Relaxed structures from a DFT study of the etch step *InCl + HCl(g) → *InCl-Cl + H (on 1 As), where Cl is shared with In (HCl splitting its H-Cl bond; once the site has reacted with 1 HCl) on bare InAs(110)

They can include metastable forms, forms that only their symmetry keeps from distorting, and reference structures, such as a clean host or a free molecule. Many lattices were held, and may come from another functional. Learned potentials proposed many of the starting structures, and made any amorphous part.

A slab (30 As, 2 Cl, 2 H and 30 In atoms), relaxed in r2SCAN+rVV10 with the first 24 atoms held:
64
Lattice="12.9027 0 0 0 12.1648 0 0 0 25" pbc="T T F"
As 2.15 1.718 6.001
As 6.451 1.719 6
As 10.752 1.718 6.001
As 2.151 7.801 6
As 6.451 7.801 6
As 10.752 7.801 6
In 0 0.429 6.724
In 4.301 0.43 6.723
In 8.601 0.43 6.723
In 0 6.512 6.723
In 4.301 6.512 6.723
In 8.602 6.512 6.723
In 2.15 3.001 8.326
In 6.451 3 8.326
In 10.753 3.001 8.326
In 2.151 9.083 8.326
In 6.451 9.083 8.326
In 10.752 9.083 8.326
As 0 4.536 8.421
As 4.301 4.535 8.42
As 8.602 4.535 8.42
As 0 10.617 8.421
As 4.301 10.618 8.421
As 8.602 10.618 8.421
As 2.142 1.52 10.541
As 6.445 1.519 10.533
As 10.746 1.532 10.565
In 0.005 6.064 10.575
In 4.301 6.109 10.553
In 8.609 6.091 10.569
As 2.137 7.639 10.565
As 6.459 7.649 10.583
As 10.771 7.632 10.562
In 4.289 12.141 10.583
In 8.601 12.143 10.573
In 12.893 12.139 10.584
In 2.192 2.97 12.749
In 6.435 3.089 12.656
As 0.026 4.509 12.714
As 8.62 4.546 12.72
As 4.281 4.575 12.686
As 4.289 10.631 12.721
As 8.59 10.551 12.693
In 10.765 3.006 12.778
In 2.176 9.055 12.829
In 10.785 9.072 12.806
As 0.029 10.64 12.76
In 6.385 9.039 12.88
In 8.821 0.309 14.398
In 0.009 6.498 14.409
In 8.576 6.526 14.428
In 0.003 0.453 14.473
In 4.254 6.396 14.573
As 6.439 1.385 14.697
In 4.106 0.018 14.829
As 2.174 1.756 15.095
As 10.754 7.783 15.123
As 10.778 1.781 15.173
As 2.126 7.805 15.156
As 6.419 7.757 15.198
H 6.581 2.312 15.883
H 3.177 3.435 16.044
Cl 4.004 4.368 16.599
Cl 4.316 10.772 16.736

A slab (30 As, 2 Cl, 2 H and 30 In atoms), relaxed in r2SCAN+rVV10 with the first 24 atoms held:
64
Lattice="12.9027 0 0 0 12.1648 0 0 0 25" pbc="T T F"
As 2.15 1.718 6.001
As 6.451 1.719 6
As 10.752 1.718 6.001
As 2.151 7.801 6
As 6.451 7.801 6
As 10.752 7.801 6
In 0 0.429 6.724
In 4.301 0.43 6.723
In 8.601 0.43 6.723
In 0 6.512 6.723
In 4.301 6.512 6.723
In 8.602 6.512 6.723
In 2.15 3.001 8.326
In 6.451 3 8.326
In 10.753 3.001 8.326
In 2.151 9.083 8.326
In 6.451 9.083 8.326
In 10.752 9.083 8.326
As 0 4.536 8.421
As 4.301 4.535 8.42
As 8.602 4.535 8.42
As 0 10.617 8.421
As 4.301 10.618 8.421
As 8.602 10.618 8.421
As 2.15 1.525 10.544
As 6.452 1.528 10.545
In 4.302 6.116 10.546
As 10.75 7.605 10.544
As 10.75 1.54 10.574
In -0.001 6.063 10.583
In 8.599 6.062 10.584
As 2.134 7.636 10.562
As 6.467 7.64 10.565
In 4.302 12.144 10.589
In 8.605 12.147 10.574
In 12.895 12.147 10.573
In 2.217 3.127 12.644
In 6.394 3.128 12.647
As 4.305 4.681 12.719
As 0.023 10.541 12.675
As 8.581 10.546 12.68
As 4.301 10.599 12.715
In 10.755 3.008 12.792
As 0 4.546 12.759
As 8.61 4.551 12.765
In 10.752 9.029 12.783
In 2.212 8.989 12.865
In 6.392 8.99 12.871
In 8.794 0.284 14.403
In 12.723 0.279 14.399
In 0.041 6.545 14.469
In 8.569 6.546 14.482
As 2.158 1.434 14.706
As 6.454 1.435 14.71
In 4.302 6.274 14.868
In 4.306 12.055 14.883
As 10.758 7.81 15.133
As 10.761 1.745 15.192
As 2.167 7.814 15.205
As 6.437 7.813 15.209
H 2.058 2.313 15.926
H 6.547 2.316 15.931
Cl 4.305 4.421 16.441
Cl 4.303 10.842 16.904

A slab (30 As, 2 Cl, 2 H and 30 In atoms), relaxed in r2SCAN+rVV10 with the first 24 atoms held:
64
Lattice="12.9027 0 0 0 12.1648 0 0 0 25" pbc="T T F"
As 2.15 1.718 6.001
As 6.451 1.719 6
As 10.752 1.718 6.001
As 2.151 7.801 6
As 6.451 7.801 6
As 10.752 7.801 6
In 0 0.429 6.724
In 4.301 0.43 6.723
In 8.601 0.43 6.723
In 0 6.512 6.723
In 4.301 6.512 6.723
In 8.602 6.512 6.723
In 2.15 3.001 8.326
In 6.451 3 8.326
In 10.753 3.001 8.326
In 2.151 9.083 8.326
In 6.451 9.083 8.326
In 10.752 9.083 8.326
As 0 4.536 8.421
As 4.301 4.535 8.42
As 8.602 4.535 8.42
As 0 10.617 8.421
As 4.301 10.618 8.421
As 8.602 10.618 8.421
As 2.188 1.464 10.494
As 6.416 1.468 10.498
In 4.304 6.149 10.522
As 10.754 7.619 10.538
As 10.75 1.522 10.566
In 0.017 6.102 10.56
In 8.589 6.101 10.562
As 2.15 7.683 10.6
As 6.456 7.684 10.601
In 0.003 12.143 10.575
In 8.595 12.143 10.576
In 4.304 11.984 10.711
In 2.175 3.098 12.531
In 6.441 3.097 12.541
As 4.309 4.597 12.641
As 8.62 4.563 12.717
As 12.898 4.562 12.711
As 0.068 10.497 12.667
As 8.541 10.497 12.668
In 10.759 3.017 12.755
In 10.757 9.034 12.776
In 2.388 9.097 12.894
In 6.219 9.101 12.895
As 4.302 10.894 13.084
In 8.833 0.215 14.371
In 12.693 0.218 14.369
In 0.049 6.546 14.43
In 8.569 6.55 14.432
In 4.31 6.231 14.696
As 6.626 1.645 14.778
As 1.993 1.65 14.771
As 10.762 7.798 15.117
As 10.762 1.738 15.158
As 2.209 7.744 15.185
As 6.407 7.747 15.184
H 1.38 2.743 15.625
H 7.236 2.737 15.635
In 4.307 1.672 15.992
Cl 4.308 4.19 16.478
Cl 4.302 0.57 18.056

A slab (30 As, 2 Cl, 2 H and 30 In atoms), relaxed in r2SCAN+rVV10 with the first 24 atoms held:
64
Lattice="12.9027 0 0 0 12.1648 0 0 0 25" pbc="T T F"
As 2.15 1.718 6.001
As 6.451 1.719 6
As 10.752 1.718 6.001
As 2.151 7.801 6
As 6.451 7.801 6
As 10.752 7.801 6
In 0 0.429 6.724
In 4.301 0.43 6.723
In 8.601 0.43 6.723
In 0 6.512 6.723
In 4.301 6.512 6.723
In 8.602 6.512 6.723
In 2.15 3.001 8.326
In 6.451 3 8.326
In 10.753 3.001 8.326
In 2.151 9.083 8.326
In 6.451 9.083 8.326
In 10.752 9.083 8.326
As 0 4.536 8.421
As 4.301 4.535 8.42
As 8.602 4.535 8.42
As 0 10.617 8.421
As 4.301 10.618 8.421
As 8.602 10.618 8.421
As 6.452 1.521 10.523
As 2.145 1.542 10.569
As 10.758 1.541 10.568
In 0.001 6.041 10.588
In 4.281 6.099 10.557
In 8.622 6.097 10.558
As 2.126 7.63 10.559
As 6.452 7.629 10.57
As 10.778 7.628 10.557
In 0 12.146 10.579
In 4.285 12.154 10.576
In 8.619 12.153 10.578
In 6.453 3.159 12.588
As 0.003 4.491 12.736
As 4.251 4.56 12.706
As 8.656 4.56 12.708
As 0.002 10.618 12.736
As 4.302 10.604 12.698
As 8.605 10.6 12.699
In 2.156 2.94 12.836
In 10.752 2.94 12.834
In 2.154 9.071 12.798
In 6.452 9.066 12.825
In 10.756 9.069 12.796
In 0.005 6.496 14.406
In 4.297 6.529 14.418
In 8.616 6.53 14.419
In 0.005 0.403 14.474
As 6.458 1.483 14.604
In 8.753 0.147 14.665
In 4.161 0.156 14.658
As 2.143 7.805 15.136
As 10.772 7.806 15.137
As 2.145 1.709 15.197
As 10.768 1.709 15.195
As 6.456 7.783 15.152
H 6.458 2.361 15.835
H 6.44 10.943 16.647
Cl 4.881 10.909 16.719
Cl 8.015 10.918 16.722

A slab (30 As, 2 Cl, 2 H and 30 In atoms), relaxed in r2SCAN+rVV10 with the first 24 atoms held:
64
Lattice="12.9027 0 0 0 12.1648 0 0 0 25" pbc="T T F"
As 2.15 1.718 6.001
As 6.451 1.719 6
As 10.752 1.718 6.001
As 2.151 7.801 6
As 6.451 7.801 6
As 10.752 7.801 6
In 0 0.429 6.724
In 4.301 0.43 6.723
In 8.601 0.43 6.723
In 0 6.512 6.723
In 4.301 6.512 6.723
In 8.602 6.512 6.723
In 2.15 3.001 8.326
In 6.451 3 8.326
In 10.753 3.001 8.326
In 2.151 9.083 8.326
In 6.451 9.083 8.326
In 10.752 9.083 8.326
As 0 4.536 8.421
As 4.301 4.535 8.42
As 8.602 4.535 8.42
As 0 10.617 8.421
As 4.301 10.618 8.421
As 8.602 10.618 8.421
As 2.147 1.539 10.549
As 6.451 1.513 10.534
As 10.761 1.539 10.568
In 4.301 6.095 10.562
In 8.601 6.072 10.579
In 12.891 6.072 10.564
As 2.137 7.629 10.564
As 6.456 7.644 10.577
As 10.751 7.629 10.56
In 0.005 12.141 10.587
In 4.283 12.149 10.578
In 8.62 12.155 10.564
In 6.441 3.056 12.676
As 4.286 4.547 12.705
As 8.623 4.522 12.735
As 12.897 4.516 12.692
As 4.278 10.632 12.719
As 8.619 10.565 12.682
In 2.149 2.983 12.773
In 10.77 2.964 12.818
In 2.144 9.069 12.81
In 6.415 9.082 12.834
In 10.808 9.07 12.8
As 0.022 10.657 12.755
In 8.845 0.292 14.423
In 0.004 6.481 14.399
In 4.301 6.517 14.417
In 8.608 6.532 14.408
In 0.071 0.342 14.634
In 3.982 0.137 14.718
As 6.423 1.319 14.722
As 2.123 1.881 15.135
As 2.141 7.771 15.135
As 10.77 7.795 15.131
As 10.804 1.741 15.198
As 6.453 7.798 15.154
H 6.537 2.275 15.891
H 1.906 10.847 16.722
Cl 3.713 10.817 16.713
Cl 0.5 10.845 16.755

A slab (30 As, 2 Cl, 2 H and 30 In atoms), relaxed in r2SCAN+rVV10 with the first 24 atoms held:
64
Lattice="12.9027 0 0 0 12.1648 0 0 0 25" pbc="T T F"
As 2.15 1.718 6.001
As 6.451 1.719 6
As 10.752 1.718 6.001
As 2.151 7.801 6
As 6.451 7.801 6
As 10.752 7.801 6
In 0 0.429 6.724
In 4.301 0.43 6.723
In 8.601 0.43 6.723
In 0 6.512 6.723
In 4.301 6.512 6.723
In 8.602 6.512 6.723
In 2.15 3.001 8.326
In 6.451 3 8.326
In 10.753 3.001 8.326
In 2.151 9.083 8.326
In 6.451 9.083 8.326
In 10.752 9.083 8.326
As 0 4.536 8.421
As 4.301 4.535 8.42
As 8.602 4.535 8.42
As 0 10.617 8.421
As 4.301 10.618 8.421
As 8.602 10.618 8.421
As 6.446 1.538 10.541
In 8.617 0.012 10.557
As 10.765 1.548 10.571
As 2.153 1.559 10.57
In 12.897 6.039 10.585
In 4.278 6.077 10.573
In 8.615 6.074 10.569
As 2.125 7.619 10.56
As 6.446 7.607 10.551
As 10.767 7.616 10.556
In 0.011 12.154 10.581
In 4.282 12.162 10.573
As 8.611 10.574 12.637
In 6.438 3.081 12.69
As 0.004 4.476 12.72
As 8.629 4.533 12.727
In 6.422 9.097 12.748
As 0.008 10.629 12.738
As 4.286 10.641 12.696
In 10.744 2.939 12.846
In 2.178 2.951 12.845
As 4.283 4.585 12.766
In 2.165 9.084 12.784
In 10.777 9.068 12.784
In 0.03 6.477 14.38
In 8.672 6.531 14.395
In 12.9 0.418 14.481
In 4.26 6.588 14.462
In 8.734 0.132 14.568
As 6.391 1.356 14.69
In 4.043 0.016 14.819
As 6.505 7.809 15.076
As 10.809 7.806 15.127
As 2.117 1.739 15.187
As 10.726 1.675 15.202
As 2.109 7.853 15.152
H 6.511 2.258 15.899
H 7.36 9.525 16.014
Cl 8.169 10.487 16.595
Cl 4.319 10.653 16.646

A slab (30 As, 2 Cl, 2 H and 30 In atoms), relaxed in r2SCAN+rVV10 with the first 24 atoms held:
64
Lattice="12.9027 0 0 0 12.1648 0 0 0 25" pbc="T T F"
As 2.15 1.718 6.001
As 6.451 1.719 6
As 10.752 1.718 6.001
As 2.151 7.801 6
As 6.451 7.801 6
As 10.752 7.801 6
In 0 0.429 6.724
In 4.301 0.43 6.723
In 8.601 0.43 6.723
In 0 6.512 6.723
In 4.301 6.512 6.723
In 8.602 6.512 6.723
In 2.15 3.001 8.326
In 6.451 3 8.326
In 10.753 3.001 8.326
In 2.151 9.083 8.326
In 6.451 9.083 8.326
In 10.752 9.083 8.326
As 0 4.536 8.421
As 4.301 4.535 8.42
As 8.602 4.535 8.42
As 0 10.617 8.421
As 4.301 10.618 8.421
As 8.602 10.618 8.421
As 2.149 1.517 10.535
As 6.451 1.517 10.532
As 10.751 1.53 10.566
In 0.008 6.066 10.574
In 4.303 6.108 10.553
In 8.611 6.092 10.568
As 2.14 7.639 10.566
As 6.461 7.649 10.583
As 10.773 7.632 10.562
In 4.297 12.138 10.583
In 8.606 12.141 10.575
In 12.9 12.138 10.583
In 2.196 2.97 12.738
In 6.441 3.087 12.653
As 0.031 4.513 12.713
As 8.623 4.547 12.72
As 4.286 4.57 12.683
As 8.591 10.549 12.696
As 4.296 10.63 12.722
In 10.771 3.011 12.777
In 2.185 9.051 12.833
In 10.784 9.066 12.81
As 0.032 10.629 12.754
In 6.386 9.031 12.883
In 8.829 0.31 14.396
In 0.01 6.496 14.417
In 8.577 6.521 14.436
In 12.899 0.442 14.458
In 4.25 6.378 14.583
As 6.448 1.389 14.699
In 4.121 0.015 14.833
As 2.173 1.737 15.071
As 10.754 7.782 15.13
As 10.787 1.78 15.176
As 6.416 7.746 15.2
As 2.128 7.801 15.157
H 6.592 2.328 15.875
H 3.089 3.386 16.027
Cl 3.897 4.355 16.589
Cl 4.319 10.777 16.746
